DFT results

hexagonal silicon carbide [P63mc], stacking fault denoted (5,2) in Zhdanov's notation, lying in the (0001) plane, polytype 4H (Ramsdell), Zhdanov stacking sequence running towards the Si face | LDA on r²SCAN geometries | electron potential energy discontinuity at the fault, positive if higher on the cation-face side: -0.188 eV